Computed values

HSE06 on r2SCAN geometries run on amorphous InGaZnO4 (cooled at 3 K/ps), In atom (bonded to 6 O at 2.05 to 2.30 Å), defect-free, quenched sample 4 (remark: such values missed their lab check, which had only other elements; a learned potential made the glass) finished: nuclear quadrupole interaction constant C_Q(¹¹⁵In) = -116 MHz